Computed values

When a two-dimensional structure of S1 Se1 Sn1 (P6_3mc, #186) (4 layers) is calculated with rev-vdW-DF2 (remark: doubtful), the ionization potential is 6.60 eV. When Cl substituting for Se in MnSe (R-3m) (1 in 14) is calculated with PBEsol, the lattice constant a is 3.740 Å, the lattice constant c is 9.181 Å, the mean distance from the doped site to its 6 nearest neighbours is 2.811 Å and the change in volume per atom is -0.617 %. When the (001) surface of rutile HfO2 (P42/mnm) (6.4 Å film) is calculated with LDA (remark: doubtful: it includes the strain energy of another functional's geometry), the surface energy is 1.91 J/m2. We ran r2SCAN on ordered Al0.75Ga0.25As (P-43m, #215) (remark: doubtful: it includes the strain energy of another functional's geometry) and found that its energy of mixing from AlAs and GaAs in the F-43m structure is 2.515 meV/atom. We ran HSE06@PBE on a neutral N vacancy (site 8 of 16) in Si9Ge3N16 (P1) (28-atom cell) and found that its computed widest gap near the Fermi level is 2.326 eV, its computed gap between filled and empty levels is 1.326 eV, its net spin moment of the cell is 1 μB and its largest spin moment on one atom is 0.163 μB. When neutral N at an interstitial site in S5 Se1 Ti6 (P-6m2, #187) (36-atom cell) is calculated with GFN1-xTB (tight binding), the density of states within about 0.4 eV of the Fermi level is 2.772 states/eV per atom. When Ti2Ni2PtSi (P21/m) is calculated with PET-OMat-S (machine-learned potential), the volume is 14.0 Å³/atom. We ran PBE on Ni2GeSi (Pmc21) and found that its density of states within about 0.2 eV of the Fermi level is 0.282 states/eV per atom. We ran rigid-ion Morse (force field) on the (001) surface of zinc metastannate (ZnSnO3) (C2/m, #12) (12.0 Å film) and found that its surface energy is 1.06 J/m2. When Ba1 Pt1 Si3(100) (I4mm, #107) (4.4 Å film) is calculated with WC, the work function is 3.14 eV. We ran MACE-MPA-0+D3(BJ) (machine-learned potential) on Ca1 H6 Os1 Sr1 (F-43m, #216) and found that its shear modulus (Hill average) is 40.81 GPa, its Young's modulus (Hill average) is 100.6 GPa, its highest zone-centre vibration of the computed cell is 1876 cm⁻¹, its energy of mixing from Sr2OsH6 and Ca2OsH6 in the Fm-3m structure is 14.54 meV/atom, its Poisson's ratio (Hill average) is 0.233 and its longitudinal speed of sound in a polycrystal is 4.682 km/s. We ran PBE on the (11-20) surface of B2NP (P3m1) (7.2 Å film) and found that its electron affinity is 3.90 eV. When Hf2 Re1 Zn1 (Fm-3m, #225) is calculated with PET-OMAD-S (machine-learned potential), the formation energy is -0.29 eV/atom. When β-yttrium disilicate(110) (10.7 Å film) is calculated with HSE03, the computed band gap is 5.57 eV. We ran PBE on Co1 Pd1 (Fd-3m, #227) and found that its density of states within about 0.2 eV of the Fermi level is 1.132 states/eV per atom, its spin polarisation near the Fermi level is -73.27 % and its largest spin moment on one atom is 1.982 μB. Experiment gives Co1 Pd1 (phase not stated) an ordered moment of 1.97 μB (for Co, neutron diffraction). When a two-dimensional structure of Sb2 Se2 Te1 (R3m, #160) (1 layer) is calculated with PBE0@PBE, the computed band gap is 1.61 eV. We ran PBE on Ge2 Ni1 Zr1(100) (Pmn2_1, #31) (5.9 Å film) and found that its work function is 4.15 eV. We ran PBE+D3(BJ) on a two-dimensional structure of beta-hafnium nitride iodide (1 layer) and found that its ionization potential is 4.97 eV. When Ti2Ni2In (P42/mnm) is calculated with PET-OMAD-S (machine-learned potential), the volume is 14.5 Å³/atom. When I-site Te (site 1 of 5) in Br1 I5 Pb3 (P3m1, #156) (1 in 20) is calculated with rVV10, the lattice constant a is 4.563 Å, the lattice constant c is 20.67 Å, the mean distance from the doped site to its 3 nearest neighbours is 3.158 Å and the change in volume per atom is -0.807 %. When a (001) thin film of silica (SiO2) (about 8 Å thick, with Hf for the outermost Si) is calculated with r2SCAN, the electron affinity is 1.25 eV. We ran rev-vdW-DF2 on Ge-site In in Ge1 Si3 Ta2 Ti2 (Pm, #6) (1 in 4) and found that its density of states within about 0.4 eV of the Fermi level is 0.606 states/eV per atom. When C5 Si5 Sn2 (Cm, #8) is calculated with r2SCAN, the density of states within about 0.4 eV of the Fermi level is 0.175 states/eV per atom. When the (010) surface of Ge2STe (Cm) (6.0 Å film) is calculated with HSE06@PBE, the electron affinity is 4.04 eV.